| formula | space group | system | theory | remark | result |
|---|---|---|---|---|---|
| gaseous OsCl3⁺ | - | cation of: osmium trichloride | ωB97M-V//ωB97X-D3(BJ) | - | ground-state spin multiplicity 3 |
| O on As's site with added H near the interface of Al2O3 on As-terminated In0.5Ga0.5As(001) | - | 4.4 Å into the In0.5Ga0.5As from interface 1, the upper As-terminated (001) face of In0.5Ga0.5As against Al2O3 | r²SCAN | one site in one model; not checked against measurements | passivation reaction energy (negative if exothermic) exchanging atoms with H2 molecules (Fermi level at mid-gap of In0.5Ga0.5As) -0.32 eV |
| Ru2Al3 | I4/mmm | Al vacancy, the 2a Al site | r2SCAN + dilute-defect thermodynamics | not checked against measurements | effective formation energy at low temperature (stoichiometric crystal) 3.79 eV |
| HfAl | Cmcm | interstitial N | GGA-PBEsol | not checked against measurements | formation energy relative to that of N's most stable site (extreme Hf-rich limit, where a native defect costs no energy) 0.00 eV; formation energy relative to that of N's most stable site (extreme Al-rich limit, where a native defect costs no energy) 0.00 eV; formation energy relative to that of N's most stable site (chemical potentials midway between their two extremes) 0.00 eV |
| monoclinic (P21/c) HfO2 with La on 12.5% of the cation sites and W on 6.25% of the cation sites | - | stress-free, one quasi-random Hf26La4W2O64 cell | r2SCAN+rVV10 | not checked against measurements; the monoclinic phase is strongly distorted | energy relative to the polar Pca21 phase -29.3 meV per formula unit |
| Ru(0001) with adsorbed SiHF3 | - | - | r2SCAN+rVV10//rev-vdW-DF2 | the same calculation in rev-vdW-DF2 missed its lab check on binding energies | harmonic free energy of adsorption at 10 Pa (200 °C) 0.76 eV; harmonic free energy of adsorption at 10 Pa (300 °C) 0.97 eV; harmonic free energy of adsorption at 10 Pa (400 °C) 1.18 eV |
| a-InGaZnO4 cooled at a rate of 3 × 10¹² K/s | - | interstitial H (charge 0; with a neutral H atom or a hole on O) | r²SCAN | not checked against measurements; a learned potential made the glass; such forms are almost never the stable ones; most sites ionize in HSE06 | standard deviation of the whole ESR pattern from In, Ga and H hyperfine splittings (mean over 13 sites) 18.8 mT; standard deviation of the whole ESR pattern from In, Ga and H hyperfine splittings (lowest of 13 sites) 14.7 mT; standard deviation of the whole ESR pattern from In, Ga and H hyperfine splittings (highest of 13 sites) 31.6 mT; scatter (1σ) of the standard deviation of the whole ESR pattern from In, Ga and H hyperfine splittings (over 13 sites) 4.4 mT |
| clean α-Al2O3(0001) | - | C atom (bonded to 3 H and Pt; one of 3 alike) of intact adsorbed Pt(MeCp)Me3, adsorbed at a surface density of 0.73 × 10¹⁴ per cm² | PBEsol ΔSCF on r2SCAN+rVV10 geometries | not checked against measurements | core-level C 1s binding-energy shift (relative to C bonded to 3 H and Pt in gaseous Pt(MeCp)Me3) 0.10 eV |